Computed values

When breakdown of CCHCHCHCCHCHC* into CHCHCHC* and CCHCHC* on an Rh(111) surface carrying a preadsorbed I layer of 3.0 atoms per nm² (1.01 nm² cell) is calculated with optB88-vdW//rev-vdW-DF2 (remark: the same calculation in rev-vdW-DF2 missed its lab check on clean surfaces' barriers), the energy barrier for the surface reaction from the adsorbed initial state is 1.06 eV, the activation energy of the reverse reaction from the separately adsorbed products is 1.17 eV and the difference in gas-referenced transition-state energy between the covered and clean surfaces (covered − clean) is 0.50 eV.